Simulation summary

When the formation of CH* and adsorbed atomic carbon from CHC* on ruthenium (0001) precovered with N at an areal density of 3.9 at./nm² (1.02 nm² cell) is calculated with rev-vdW-DF2 (remark: the layer rearranges into a higher form than its reference, and a lower one may exist; the search may have missed a lower arrangement of the layer), the breaking C–C bond length in the transition state is 2.11 Å, the modulus of the imaginary harmonic frequency of the transition structure on a rigid slab is 274 cm^-1, the net Bader charge of the adsorbate at the transition state is -0.85 e and the E_ZPE(TS) − E_ZPE(IS) is -0.05 eV.
When the reaction C2H6* → 2 CH3* on Ir(211) is calculated with rev-vdW-DF2, the breaking C–C bond length in the transition state is 1.95 Å, the modulus of the imaginary harmonic frequency of the transition structure on a rigid slab is 667 cm^-1, the net Bader charge of the adsorbate at the transition state is 0.06 e and the E_ZPE(TS) − E_ZPE(IS) is -0.09 eV.
We ran rev-vdW-DF2 on the reaction CH3CH* → CH3* + CH* on Rh(211) and found that its breaking C–C bond length in the transition state is 1.93 Å, its modulus of the imaginary harmonic frequency of the transition structure on a rigid slab is 401 cm^-1, its net Bader charge of the adsorbate at the transition state is -0.27 e and its E_ZPE(TS) − E_ZPE(IS) is -0.09 eV.